HSE06 gives La3Au3As2PH3 in R3 (remark: doubtful: it includes the strain energy of another functional's geometry) an E_mix (ref. LaAuAsH and LaAuPH, both P3m1) of -2.023 meV atom⁻¹.